Simulation summary

Q: What does PET-OMAD-S (machine-learned potential) give for TiSi<sub>4</sub>TaC<sub>6</sub> [P3m1, trigonal]?
A: The mean atomic volume is 11.4 Å³ per atom.

Q: What does DFT-r2SCAN give for Cd<sub>4</sub>Hg<sub>2</sub>Se<sub>2</sub>TeS<sub>3</sub> [C2, monoclinic] (at 6 gigapascals)?
A: The mean atomic volume is 25.7 Å³ per atom.